Simulation summary

neutral O atom interacting with a neutral F atom in vacuum, lowest-energy state found, classical scattering from the repulsive branch, as a function of c.m. collision energy by scalar-relativistic LDA (remark: not checked against measurements; the basis may hold a barely bound electron too tightly) → cross section for momentum transfer at an energy of 100 eV 1.30 Å², cross section for momentum transfer at an energy of 300 eV 0.743 Å², cross section for momentum transfer at an energy of 1000 eV 0.322 Å², cross section for momentum transfer at an energy of 3000 eV 0.113 Å²
neutral Te atom interacting with a neutral La atom in vacuum, lowest-energy state found, classical scattering from the repulsive branch, as a function of c.m. collision energy by scalar-relativistic Hartree-Fock (remark: not checked against measurements) → cross section for momentum transfer at an energy of 100 eV 6.63 Å², cross section for momentum transfer at an energy of 300 eV 4.04 Å², cross section for momentum transfer at an energy of 1000 eV 2.19 Å², cross section for momentum transfer at an energy of 3000 eV 1.15 Å²
an isolated pair of neutral B and Ni atoms, lowest electronic state found, classical scattering by the repulsive part of the potential, by centre-of-mass energy by scalar-relativistic r2SCAN (remark: not checked against measurements) → cross section for momentum transfer at an energy of 100 eV 1.71 Å², cross section for momentum transfer at an energy of 300 eV 0.993 Å², cross section for momentum transfer at an energy of 1000 eV 0.444 Å², cross section for momentum transfer at an energy of 3000 eV 0.180 Å²
neutral Sb atom interacting with a neutral Ir atom in vacuum, lowest-energy state found, classical scattering from the repulsive branch, as a function of c.m. collision energy by scalar-relativistic r2SCAN (remark: not checked against measurements) → cross section for momentum transfer at an energy of 100 eV 5.65 Å², cross section for momentum transfer at an energy of 300 eV 3.75 Å², cross section for momentum transfer at an energy of 1000 eV 2.16 Å², cross section for momentum transfer at an energy of 3000 eV 1.22 Å²
neutral Al atom interacting with a neutral Bi atom in vacuum, lowest-energy state found, classical scattering from the repulsive branch, as a function of c.m. collision energy by scalar-relativistic LDA (remark: not checked against measurements) → cross section for momentum transfer at an energy of 100 eV 4.17 Å², cross section for momentum transfer at an energy of 300 eV 2.57 Å², cross section for momentum transfer at an energy of 1000 eV 1.35 Å², cross section for momentum transfer at an energy of 3000 eV 0.674 Å²
neutral Kr atom interacting with a neutral Hf atom in vacuum, lowest-energy state found, classical scattering from the repulsive branch, as a function of c.m. collision energy by scalar-relativistic MP2 (remark: not checked against measurements) → cross section for momentum transfer at an energy of 100 eV 5.09 Å², cross section for momentum transfer at an energy of 300 eV 3.18 Å², cross section for momentum transfer at an energy of 1000 eV 1.76 Å²
neutral F atom interacting with a neutral Ge atom in vacuum, lowest-energy state found, classical scattering from the repulsive branch, as a function of c.m. collision energy by scalar-relativistic CCSD(T) (remark: not checked against measurements) → cross section for momentum transfer at an energy of 100 eV 2.53 Å², cross section for momentum transfer at an energy of 300 eV 1.51 Å², cross section for momentum transfer at an energy of 1000 eV 0.711 Å², cross section for momentum transfer at an energy of 3000 eV 0.322 Å²
neutral Cl atom interacting with a neutral Sb atom in vacuum, lowest-energy state found, classical scattering from the repulsive branch, as a function of c.m. collision energy by scalar-relativistic MP2 (remark: not checked against measurements) → cross section for momentum transfer at an energy of 100 eV 4.48 Å², cross section for momentum transfer at an energy of 300 eV 2.65 Å², cross section for momentum transfer at an energy of 1000 eV 1.37 Å²
neutral Be atom interacting with a neutral As atom in vacuum, lowest-energy state found, classical scattering from the repulsive branch, as a function of c.m. collision energy by scalar-relativistic PBE0 (remark: not checked against measurements) → cross section for momentum transfer at an energy of 100 eV 1.98 Å², cross section for momentum transfer at an energy of 300 eV 1.03 Å², cross section for momentum transfer at an energy of 1000 eV 0.440 Å², cross section for momentum transfer at an energy of 3000 eV 0.169 Å²
an isolated pair of neutral O and Tc atoms, lowest electronic state found, classical scattering by the repulsive part of the potential, by centre-of-mass energy by scalar-relativistic Hartree-Fock (remark: not checked against measurements) → cross section for momentum transfer at an energy of 100 eV 2.48 Å², cross section for momentum transfer at an energy of 300 eV 1.56 Å², cross section for momentum transfer at an energy of 1000 eV 0.804 Å², cross section for momentum transfer at an energy of 3000 eV 0.364 Å²
neutral Si atom interacting with a neutral Rh atom in vacuum, lowest-energy state found, classical scattering from the repulsive branch, as a function of c.m. collision energy by scalar-relativistic MP2 (remark: not checked against measurements) → cross section for momentum transfer at an energy of 100 eV 3.56 Å², cross section for momentum transfer at an energy of 300 eV 2.24 Å², cross section for momentum transfer at an energy of 1000 eV 1.13 Å², cross section for momentum transfer at an energy of 3000 eV 0.546 Å²
neutral V atom interacting with a neutral Ag atom in vacuum, lowest-energy state found, classical scattering from the repulsive branch, as a function of c.m. collision energy by scalar-relativistic LDA (remark: not checked against measurements) → cross section for momentum transfer at an energy of 100 eV 3.97 Å², cross section for momentum transfer at an energy of 300 eV 2.48 Å², cross section for momentum transfer at an energy of 1000 eV 1.38 Å², cross section for momentum transfer at an energy of 3000 eV 0.719 Å²
neutral Zr atom interacting with a neutral Ru atom in vacuum, lowest-energy state found, classical scattering from the repulsive branch, as a function of c.m. collision energy by scalar-relativistic ωB97M-V (remark: not checked against measurements) → cross section for momentum transfer at an energy of 100 eV 4.35 Å², cross section for momentum transfer at an energy of 300 eV 2.96 Å², cross section for momentum transfer at an energy of 1000 eV 1.74 Å², cross section for momentum transfer at an energy of 3000 eV 0.916 Å²
an isolated pair of neutral Y and Ta atoms, lowest electronic state found, classical scattering by the repulsive part of the potential, by centre-of-mass energy by scalar-relativistic r2SCAN (remark: not checked against measurements) → cross section for momentum transfer at an energy of 100 eV 4.93 Å², cross section for momentum transfer at an energy of 300 eV 3.22 Å², cross section for momentum transfer at an energy of 1000 eV 1.85 Å², cross section for momentum transfer at an energy of 3000 eV 1.03 Å²
neutral B atom interacting with a neutral N atom in vacuum, lowest-energy state found, classical scattering from the repulsive branch, as a function of c.m. collision energy by scalar-relativistic MP2 (remark: not checked against measurements; less sure, as one determinant describes the pair poorly) → cross section for momentum transfer at an energy of 1000 eV 0.175 Å², cross section for momentum transfer at an energy of 3000 eV 0.0550 Å²
neutral Zr atom interacting with a neutral Ta atom in vacuum, lowest-energy state found, classical scattering from the repulsive branch, as a function of c.m. collision energy by scalar-relativistic ωB97M-V (remark: not checked against measurements) → cross section for momentum transfer at an energy of 100 eV 4.81 Å², cross section for momentum transfer at an energy of 300 eV 3.20 Å², cross section for momentum transfer at an energy of 1000 eV 1.86 Å², cross section for momentum transfer at an energy of 3000 eV 1.04 Å²
neutral Ne atom interacting with a neutral Ca atom in vacuum, lowest-energy state found, classical scattering from the repulsive branch, as a function of c.m. collision energy by scalar-relativistic CCSD(T) (remark: not checked against measurements) → cross section for momentum transfer at an energy of 100 eV 2.63 Å², cross section for momentum transfer at an energy of 300 eV 1.39 Å², cross section for momentum transfer at an energy of 1000 eV 0.653 Å², cross section for momentum transfer at an energy of 3000 eV 0.265 Å²
neutral Ag atom interacting with a neutral Sn atom in vacuum, lowest-energy state found, classical scattering from the repulsive branch, as a function of c.m. collision energy by scalar-relativistic ωB97M-V (remark: not checked against measurements) → cross section for momentum transfer at an energy of 100 eV 5.39 Å², cross section for momentum transfer at an energy of 300 eV 3.52 Å², cross section for momentum transfer at an energy of 1000 eV 1.97 Å², cross section for momentum transfer at an energy of 3000 eV 1.08 Å²
an isolated pair of neutral He and Sn atoms, lowest electronic state found, classical scattering by the repulsive part of the potential, by centre-of-mass energy by scalar-relativistic LDA (remark: not checked against measurements) → cross section for momentum transfer at an energy of 100 eV 1.76 Å², cross section for momentum transfer at an energy of 300 eV 0.871 Å², cross section for momentum transfer at an energy of 1000 eV 0.357 Å², cross section for momentum transfer at an energy of 3000 eV 0.132 Å²
neutral Tc atom interacting with a neutral Sn atom in vacuum, lowest-energy state found, classical scattering from the repulsive branch, as a function of c.m. collision energy by scalar-relativistic LDA (remark: not checked against measurements) → cross section for momentum transfer at an energy of 100 eV 5.21 Å², cross section for momentum transfer at an energy of 300 eV 3.33 Å², cross section for momentum transfer at an energy of 1000 eV 1.87 Å², cross section for momentum transfer at an energy of 3000 eV 1.02 Å²
neutral C atom interacting with a neutral Bi atom in vacuum, lowest-energy state found, classical scattering from the repulsive branch, as a function of c.m. collision energy by scalar-relativistic r2SCAN (remark: not checked against measurements) → cross section for momentum transfer at an energy of 100 eV 3.14 Å², cross section for momentum transfer at an energy of 300 eV 1.83 Å², cross section for momentum transfer at an energy of 1000 eV 0.901 Å², cross section for momentum transfer at an energy of 3000 eV 0.415 Å²
neutral Ar atom interacting with a neutral Ag atom in vacuum, lowest-energy state found, classical scattering from the repulsive branch, as a function of c.m. collision energy by scalar-relativistic LDA (remark: not checked against measurements) → cross section for momentum transfer at an energy of 100 eV 3.97 Å², cross section for momentum transfer at an energy of 300 eV 2.43 Å², cross section for momentum transfer at an energy of 1000 eV 1.32 Å², cross section for momentum transfer at an energy of 3000 eV 0.645 Å²
an isolated pair of neutral Ca and Te atoms, lowest electronic state found, classical scattering by the repulsive part of the potential, by centre-of-mass energy by scalar-relativistic MP2 (remark: not checked against measurements) → cross section for momentum transfer at an energy of 100 eV 4.95 Å², cross section for momentum transfer at an energy of 300 eV 2.92 Å², cross section for momentum transfer at an energy of 1000 eV 1.46 Å², cross section for momentum transfer at an energy of 3000 eV 0.723 Å²
neutral Zn atom interacting with a neutral Kr atom in vacuum, lowest-energy state found, classical scattering from the repulsive branch, as a function of c.m. collision energy by scalar-relativistic MP2 (remark: not checked against measurements) → cross section for momentum transfer at an energy of 100 eV 3.96 Å², cross section for momentum transfer at an energy of 300 eV 2.43 Å², cross section for momentum transfer at an energy of 1000 eV 1.37 Å², cross section for momentum transfer at an energy of 3000 eV 0.709 Å²
an isolated pair of neutral O and Ar atoms, lowest electronic state found, classical scattering by the repulsive part of the potential, by centre-of-mass energy by scalar-relativistic ωB97M-V (remark: not checked against measurements) → cross section for momentum transfer at an energy of 100 eV 2.04 Å², cross section for momentum transfer at an energy of 300 eV 1.21 Å², cross section for momentum transfer at an energy of 1000 eV 0.529 Å², cross section for momentum transfer at an energy of 3000 eV 0.209 Å²
neutral Rh atom interacting with a neutral Ta atom in vacuum, lowest-energy state found, classical scattering from the repulsive branch, as a function of c.m. collision energy by scalar-relativistic CCSD(T) (remark: not checked against measurements; less sure, as one determinant describes the pair poorly) → cross section for momentum transfer at an energy of 100 eV 4.69 Å², cross section for momentum transfer at an energy of 300 eV 3.21 Å², cross section for momentum transfer at an energy of 1000 eV 1.93 Å², cross section for momentum transfer at an energy of 3000 eV 1.09 Å²
neutral Be atom interacting with a neutral Ar atom in vacuum, lowest-energy state found, classical scattering from the repulsive branch, as a function of c.m. collision energy by scalar-relativistic CCSD(T) (remark: not checked against measurements) → cross section for momentum transfer at an energy of 100 eV 1.98 Å², cross section for momentum transfer at an energy of 300 eV 0.896 Å², cross section for momentum transfer at an energy of 1000 eV 0.341 Å², cross section for momentum transfer at an energy of 3000 eV 0.117 Å²
neutral P atom interacting with a neutral Ta atom in vacuum, lowest-energy state found, classical scattering from the repulsive branch, as a function of c.m. collision energy by scalar-relativistic CCSD(T) (remark: not checked against measurements; less sure, as one determinant describes the pair poorly) → cross section for momentum transfer at an energy of 100 eV 4.00 Å², cross section for momentum transfer at an energy of 300 eV 2.46 Å², cross section for momentum transfer at an energy of 1000 eV 1.28 Å²
neutral Ge atom interacting with a neutral Sb atom in vacuum, lowest-energy state found, classical scattering from the repulsive branch, as a function of c.m. collision energy by scalar-relativistic LDA (remark: not checked against measurements) → cross section for momentum transfer at an energy of 100 eV 4.54 Å², cross section for momentum transfer at an energy of 300 eV 2.93 Å², cross section for momentum transfer at an energy of 1000 eV 1.65 Å², cross section for momentum transfer at an energy of 3000 eV 0.864 Å²
an isolated pair of neutral N and Lu atoms, lowest electronic state found, classical scattering by the repulsive part of the potential, by centre-of-mass energy by scalar-relativistic MP2 (remark: not checked against measurements; less sure, as one determinant describes the pair poorly) → cross section for momentum transfer at an energy of 100 eV 2.58 Å², cross section for momentum transfer at an energy of 300 eV 1.61 Å², cross section for momentum transfer at an energy of 1000 eV 0.832 Å², cross section for momentum transfer at an energy of 3000 eV 0.398 Å²
neutral Sn atom interacting with a neutral Lu atom in vacuum, lowest-energy state found, classical scattering from the repulsive branch, as a function of c.m. collision energy by scalar-relativistic ωB97M-V (remark: not checked against measurements) → cross section for momentum transfer at an energy of 100 eV 5.52 Å², cross section for momentum transfer at an energy of 300 eV 3.52 Å², cross section for momentum transfer at an energy of 1000 eV 2.01 Å², cross section for momentum transfer at an energy of 3000 eV 1.13 Å²
neutral P atom interacting with a neutral Re atom in vacuum, lowest-energy state found, classical scattering from the repulsive branch, as a function of c.m. collision energy by scalar-relativistic ωB97M-V (remark: not checked against measurements) → cross section for momentum transfer at an energy of 100 eV 3.98 Å², cross section for momentum transfer at an energy of 300 eV 2.48 Å², cross section for momentum transfer at an energy of 1000 eV 1.31 Å², cross section for momentum transfer at an energy of 3000 eV 0.667 Å²